First-principles data

crystal  symmetry  method  static dielectric constant
ScTaN2O  Pmc21  DFT-PBEsol  33.4